Computed values

PtSnS3 [Pnma, orthorhombic]; r2SCAN+rVV10; mean Bader charge (Pt) 0.53 e; mean Bader charge (Sn) 1.08 e; mean Bader charge (S) -0.54 e
K2RhS2 [Immm]; DFT (r2SCAN); electrons per atom (filled shells, K 3p) 6.0; band centre from the valence band top (filled shells, K 3p) -14.14 eV; electrons per atom (filled shells, Rh 4d) 8.0; band centre from the valence band top (filled shells, Rh 4d) -1.82 eV; electrons per atom (filled shells, S 3p) 4.9; band centre from the valence band top (filled shells, S 3p) -2.80 eV
K2SeI2Br4 [I4/m, tetragonal]; r2SCAN+rVV10; hole mass (in the ab plane) 3.2 m_e; hole mass (along c) 0.81 m_e
C6H14Cl2Na2O9S2 [C2/c, monoclinic]; r2SCAN+rVV10 shifted to the HSE06 gap; refractive index at long wavelengths 1.57; electronic permittivity 2.45; refractive index at 589 nm 1.58; birefringence at long wavelengths 0.064; birefringence at 589 nm 0.068; Abbe number 67
VCo2Pt3 [Cmmm, orthorhombic]; DFT (r2SCAN); volume 14 Å³ per atom
CaNbVIr2 [I-4m2, tetragonal]; DFT (r2SCAN); wavelength (dip in reflectance) 410 nm; reflectance (dip in reflectance) 37 %
Zr2InN [Cmcm, orthorhombic]; DFT (r2SCAN); reflectance (450 nm) 51 %; reflectance (550 nm) 50 %; reflectance (633 nm) 50 %; reflectance (650 nm) 51 %
Na2SrNpF8 [I-4m2, tetragonal]; DFT (r2SCAN); formation energy -3.8 eV per atom
ZnBi [P63/mmc, hexagonal]; r2SCAN+rVV10; reflectance (450 nm) 78 %; reflectance (550 nm) 69 %; reflectance (633 nm) 68 %; reflectance (650 nm) 69 %
C5H7Cl3O [P21/c, monoclinic]; r2SCAN+rVV10; formation energy -0.2 eV per atom
PbCmV2O8 [I-4m2, tetragonal]; DFT (r2SCAN); net moment 6.11 μB per formula unit; magnetisation 0.42 T; spin polarisation at Fermi level -26 %
tau-Ti3Co20B6; DFT (r2SCAN); states at the Fermi level 0.58 per eV per atom